Q: What does RPBE//rev-vdW-DF2 give for the reaction BF* → B* + F* on W(110) (remark: not checked against measurements)?
A: The reaction energy at infinite separation of the adsorbed species is 0.59 eV.